First-principles data

Bi3Se4 (space group R-3m), I substituting for Se (6-fold site), 1 in 16 / HSE06+D3(BJ) / substitution energy: 0.9 eV
orthorhombic V3MnIr4 (space group Cmmm, orthorhombic), Co atom occupying an Ir lattice site (Co_Ir) (site 2 of 2), 1 in 16 / SevenNet-l3i5 (machine-learned potential) / substitution energy: 0.4 eV
cubic yttrium hexaboride (space group Pm-3m, cubic), Er atom occupying an Y lattice site (Er_Y), 1 in 4 / MACE-MPA-0 (machine-learned potential) / substitution energy: 0.3 eV
monoclinic Sr3In11 (space group C2/m, monoclinic), Tl atom occupying an In lattice site (Tl_In) (10-fold site), 1 in 22 / PET-OMat-S (machine-learned potential) / substitution energy: 0.1 eV